Calculated properties

## Ni₃Si [Pm3̄m], vacancy-mediated migration of gallium, on Ni's site, paired with a vacancy of Ni
RPBE on r²SCAN geometries results
remark: not checked against measurements; an upper bound; activation energies built on it missed their lab check
activation energy for migration in three dimensions: 0.89 eV
maximum saddle-point energy of the dopant-moving jumps, with the lowest dopant–vacancy pair as zero: 0.60 eV

## bare α-quartz SiO₂(0001) reconstructed into surface Si–O–Si bridges, etch step (*O)3SiF + HF(g) + NH3(g) → (*O)2SiF2 + *OH + NH3(g) (HF breaking the Si-O back bond, with NH3 as the proton's relay; once the site has reacted with 1 HF), 1.44 nm² cell
r²SCAN+rVV10 results
Δμ per cell along the outward normal (final minus initial surface, any gaseous product removed): -0.04 e Å